Computed values

When the silver copper gallium oxide AgCuGa2O4 (P-6m2) is calculated with r2SCAN meta-GGA, the strongest Raman line is 666 cm-1, the strongest Raman line percent of area is 82, the strongest Raman line efficiency is 550 ×10⁻⁹ per cm per sr, the total Raman efficiency is 670 ×10⁻⁹ per cm per sr and the mean electronic permittivity is 5.55.
We ran r2SCAN meta-GGA on the bismuth zirconium oxide Bi2ZrO5 (Pnma) and found that its strongest Raman line is 64 cm-1, its strongest Raman line percent of area is 21, its strongest Raman line efficiency is 950 ×10⁻⁹ per cm per sr, its total Raman efficiency is 4600 ×10⁻⁹ per cm per sr and its mean electronic permittivity is 6.70.
When kesterite-type ZnCu2SiSe4 is calculated with r2SCAN meta-GGA, the strongest Raman line is 213 cm-1, the strongest Raman line percent of area is 40, the strongest Raman line efficiency is 6100 ×10⁻⁹ per cm per sr, the total Raman efficiency is 15000 ×10⁻⁹ per cm per sr and the mean electronic permittivity is 8.36.
We ran r2SCAN meta-GGA on alpha-Ge3N4 and found that its strongest Raman line is 164 cm-1, its strongest Raman line percent of area is 27, its strongest Raman line efficiency is 63 ×10⁻⁹ per cm per sr, its total Raman efficiency is 230 ×10⁻⁹ per cm per sr and its mean electronic permittivity is 4.78.
We ran r2SCAN meta-GGA on Mg2CaAsP (P3m1) and found that its strongest Raman line is 138 cm-1, its strongest Raman line percent of area is 33, its strongest Raman line efficiency is 380 ×10⁻⁹ per cm per sr, its total Raman efficiency is 1100 ×10⁻⁹ per cm per sr and its mean electronic permittivity is 7.34.
When Te2SO7 (Pmn21) is calculated with r²SCAN+rVV10 and r²SCAN, the strongest Raman line is 466 cm-1, the strongest Raman line percent of area is 15, the strongest Raman line efficiency is 320 ×10⁻⁹ per cm per sr, the total Raman efficiency is 2200 ×10⁻⁹ per cm per sr and the mean electronic permittivity is 3.84.
We ran r2SCAN meta-GGA on Sr3B6O11F2 (P21) and found that its strongest Raman line is 330 cm-1, its strongest Raman line percent of area is 6, its strongest Raman line efficiency is 3.2 ×10⁻⁹ per cm per sr, its total Raman efficiency is 50 ×10⁻⁹ per cm per sr and its mean electronic permittivity is 2.64.
When ZnY6Ge2S14 (P3) is calculated with r2SCAN meta-GGA, the strongest Raman line is 370 cm-1, the strongest Raman line percent of area is 22, the strongest Raman line efficiency is 750 ×10⁻⁹ per cm per sr, the total Raman efficiency is 3500 ×10⁻⁹ per cm per sr and the mean electronic permittivity is 6.79.